DFT results

formula & symmetry & case & method & remark & result \\
\hline
aminated m-HfO$_{2}$(001) carrying 3.8 μ2-NH$_{2}$ and 3.8 μ2-OH per nm² & - & band of the bend of OH bonded to two Hf (the 2nd highest in wavenumber of 3 such; one mode per cell) at the reacting site after the step N-H* + MoO2Cl2 → N-MoO2Cl* + HCl, 1.1 nm² cell & rev-vdW-DF2 & such values missed their lab check in r2SCAN+rVV10; the product may have lower forms & harmonic wavenumber 1207 cm-1 \\
Ga(C$_{2}$H$_{5}$)$_{2}$(CH$_{3}$O) + CH$_{3}$OH → Ga(C$_{2}$H$_{5}$)(CH$_{3}$O)$_{2}$ + C$_{2}$H$_{6}$ (gas-phase protonolysis) & - & - & transition-state theory with Eckart tunneling on ωB97M-V//ωB97X-D3(BJ) & this method missed its lab check on rates & log10 of the reaction probability per collision (100 °C, high-pressure limit) -12.0; log10 of the reaction probability per collision (200 °C, high-pressure limit) -10.8; log10 of the reaction probability per collision (300 °C, high-pressure limit) -9.9; log10 of the reaction probability per collision (400 °C, high-pressure limit) -9.2 \\
fourth transition state in the aqueous oxidation of the Al-P bond of AlCl2(H2O)-PH2 (a cluster model of AlP) by H2O2 & - & 3 further explicit waters, etchant at 1 mol/L, multistep oxidation; at this point: P-O forms, Al-P breaks, O-O breaks and 2 H transfers & ωB97M-V/SMD//B3LYP-D4 & probably too high, as this functional overestimates saddles with a long O-O bond & Al-P Wiberg bond order (bond to the leaving group) 0.21; intrinsic atomic orbital charge on the central Al 1.13 e; intrinsic atomic orbital charge on the leaving P 0.37 e \\
wurtzite BeO & P63mc & interstitial Ti, in the lowest form on its migration path & DFT (PBEsol) & not checked against measurements & relaxation volume (charge +2, Fermi level at the valence band top) 19.0 Å³; relaxation volume (charge +2, Fermi level at the conduction band bottom) 34.4 Å³ \\
amorphous In-Ga-Zn oxide (In:Ga:Zn = 10:1:1) & - & O atom (bonded to 4 In; 2.81 Å from the defect) at an O vacancy (charge 0; the missing O was bonded to 4 In; nearest metals In at 1.4 Å, In at 2.1 Å, In at 2.2 Å, In at 2.5 Å and In at 3.8 Å) & LAK on r²SCAN geometries & such values missed their lab check; a learned potential made the glass; it may ionize in a larger cell & quadrupole coupling C_Q of ¹⁷O 1.89 MHz \\
the aqueous cleavage of the Si-N bond of Si(NH2)2-NH in the ring Si(NH2)2NH(SiH2NH)3 (a cluster model of silicon nitride) by water (helped by H3PO4) & - & 3 further explicit waters, etchant at 1 mol/L, associative path & ωB97M-V/C-PCM//B3LYP-D4 & this method missed its lab check & Gibbs energy of the reactant complex relative to the separated reactants (25 °C) 4.9 kJ/mol; Gibbs energy of the first transition state relative to the separated reactants (Si-O forms, 25 °C) 41.2 kJ/mol; Gibbs energy of the first intermediate relative to the separated reactants (adduct, 25 °C) -21.0 kJ/mol; Gibbs energy of the second transition state relative to the separated reactants (2 H transfers, 25 °C) -5.0 kJ/mol; Gibbs energy of the second intermediate relative to the separated reactants (adduct, 25 °C) -38.0 kJ/mol; Gibbs energy of the third transition state relative to the separated reactants (Si-O forms, 25 °C) 5.6 kJ/mol \\
H/Si(110) (H-capped everywhere but the reacting site) & - & band of the symmetric Ge-H stretch of GeH3 bonded to Si (mixed with the symmetric Ge-H stretch of GeH3 bonded to Ge; one mode per cell) at the reacting site after the step Ge2H6(g) → GeH3* + GeH3* (at two bonded surface atoms (bare Si and bare Ge)), 1.3 nm² cell & r²SCAN+rVV10 & not checked against measurements; the product may have lower forms & infrared intensity (per cell, field normal to the surface) 5.0 km/mol \\
amorphous indium gallium zinc oxide with an atomic ratio of In:Ga:Zn = 2:3:1 & - & O atom (neighbours Ga at 1.84 Å (which has 4 O), Ga at 1.86 Å (5 O), Zn at 1.92 Å (5 O)), defect-free, quenched sample 2, 1 eV broadening, energy scale calibrated to ZnO's measured peak & r²SCAN with a full core hole & such values missed their lab check; a learned potential made the glass & onset of the O K-edge absorption (where the cross-section reaches 0.25 Mb) 532.81 eV; centroid of the O K-edge absorption (over 528 to 548 eV) 538.86 eV; peak energy of the O K-edge absorption (1st of 3 peaks) 534.6 eV; peak energy of the O K-edge absorption (2nd of 3 peaks) 538.1 eV; peak energy of the O K-edge absorption (3rd of 3 peaks) 540.0 eV \\